Simulation summary

the gas-phase dissociative ionization e⁻ + Hdmae → NMe2⁺ (rearranged) + CH2CH2OH + 2 e⁻, parent molecule: 2-dimethylaminoethanol | B2GP-PLYP-D3(BJ)//ωB97X-D3(BJ) (remark: this method's mean absolute error is over its lab check's limit) | thermodynamic threshold energy at 0 K: 9.05 eV